First-principles data

At the r2SCAN level, monoclinic Al1 Co3 Si5 (C2/c) shows an average volume per atom of 12.9 Å^3/atom.
According to r2SCAN, T2-Nb5SiB2 has a formation energy from the elements of -0.73 eV per atom.
According to r2SCAN, RhPdP (Pnma) (remark: metallic, and in good metals electrons carry most of the heat) has a ratio of bulk modulus to shear modulus of 3.14, a vl of 5.29 km s⁻¹, a transverse speed of sound of 2.50 km s⁻¹, an average sound velocity of 2.81 km s⁻¹, a ΘD of 349 K and a minimum lattice thermal conductivity κ_min of 0.99 W/mK.
According to r2SCAN, orthorhombic Au6 Mg1 Zn5 (Immm) has a gold 5d occupation number per atom of 9.8, an occupied Au 5d band centre relative to EF of -5.15 eV, a zinc 3d occupation number per atom of 10 and an occupied Zn 3d band centre relative to EF of -7.91 eV.